DFT results

| Formula | Symmetry | Method | Reflectance at 450 nm [%] | Reflectance at 550 nm [%] | Reflectance at 633 nm [%] | Reflectance at 650 nm [%] |
|---|---|---|---|---|---|---|
| Ti3FeCu2Al3 | P-62m, no. 189 | r2SCAN meta-GGA | 53 | 52 | 60 | 60 |
| Zr5Ni2Rh | I4/mcm, no. 140 | r2SCAN meta-GGA | 53 | 55 | 58 | 59 |
| La5Zn2Sn5 | C2/m, no. 12 | r2SCAN meta-GGA | 46 | 47 | 50 | 50 |
| TaCoNiRh | Pmmm, no. 47 | r2SCAN meta-GGA | 62 | 63 | 64 | 63 |
| Sr4AlGe3 | Pmm2, no. 25 | r2SCAN meta-GGA | 43 | 42 | 37 | 37 |
| La4InGa2 | R-3m, no. 166 | r2SCAN meta-GGA | 60 | 55 | 55 | 56 |
| YbNiAl2 | Cmcm, no. 63 | r2SCAN meta-GGA | 52 | 50 | 54 | 55 |
| Pd2AuSn4 | C2/m | r2SCAN meta-GGA | 65 | 69 | 70 | 70 |
| CaPdAl | Pnma, no. 62 | r2SCAN meta-GGA | 60 | 57 | 63 | 64 |
| Sr2AgZn4In3 | P-4m2, no. 115 | r2SCAN meta-GGA | 54 | 65 | 65 | 65 |
| ScAuGe | P-6m2, no. 187 | r2SCAN meta-GGA | 53 | 53 | 52 | 53 |
| ordered Zr0.5Ti0.5Al2 | F-43m, no. 216 | r2SCAN meta-GGA | 53 | 57 | 56 | 57 |
| ScAu8 | I4/mmm, no. 139 | r2SCAN meta-GGA | 50 | 41 | 67 | 69 |
| TiCu2Zn | P4/mmm | r2SCAN meta-GGA | 47 | 42 | 48 | 51 |
| Hf4AlGeN2 | P-6m2, no. 187 | r2SCAN meta-GGA | 54 | 49 | 52 | 53 |
| VMnFe2 | P4/mmm | r2SCAN meta-GGA | 56 | 60 | 56 | 55 |